Formula & Symmetry & System & Theory & Result & experiment \\
\hline
HfNSc$_3$ & P$\bar{3}$m1 & - & DFT (r2SCAN) & formation energy -0.84 eV per atom & - \\
FeO$_6$Si$_2$V & C2/c & - & r2SCAN+U & theoretical density 4.02 g/cm3; decomposition energy (negative if stable) 36 meV/atom & - \\
Si3N4 & P2/m & - & DFT (r2SCAN) & theoretical density 2.85 g/cm3; cohesive energy 5.92 eV per atom & Si3N4 (P63/m): density 3.2 g/cm³ (ceramic, hot-pressed, >95% Si3N4); Si3N4 (hexagonal): cohesive energy 5.93 eV per atom (atomization energy from thermochemical data at 298 K) \\
InAlSb2 & I-42d & - & the study of doping limits (r2SCAN+rVV10, against HSE06's band edges) & lowest Fermi level attainable by p-type doping, referenced to the VBM -0.58 eV; depth of the n-type pinning level below the bottom of the conduction band -0.10 eV & - \\
OSr & P6$_3$/mmc & - & hybrid DFT (HSE06) & calculated VBM–CBM gap 4.71 eV & OSr (Fm-3m): band gap 5.8 eV \\
chalcopyrite BeSiAs2 & I-42d & interstitial H & r2SCAN, against HSE06's band edges & donor CTL below the CB minimum 0.80 eV; acceptor level above the VBM 0.85 eV; energy separation between the deepest defect level and the nearest band edge 0.80 eV; ΔE$_{form}$(H_i, q = +1) at the VBM 1.34 eV & - \\
C$_3$Ce$_2$Ta$_2$ & C2/m & - & DFT (PBEsol) & G 124 GPa; tensile modulus 305 GPa & - \\
Sr8Ca8Y7Ru8O45(BO3) & P1 & - & hybrid DFT (HSE06) & formation energy -2.49 eV per atom & - \\